First-principles data

When interfacial V in Mo(110)/bcc Ta(110) matched in a coincidence cell (one impurity atom per 0.63 nm², near-coincidence match of 9:8 surface cells, in-plane rotation 19.5°, misfit accommodated by straining the tantalum 1.1% and 1.1%) is calculated with r2SCAN (remark: not checked against measurements; an idealized interface, with no sites tried inside the Ta; an atom of the conductor has entered the other material), the free-surface segregation energy from a substitutional site in bulk Mo (negative if bound) (solute on the Mo fracture surface) is 0.00 eV.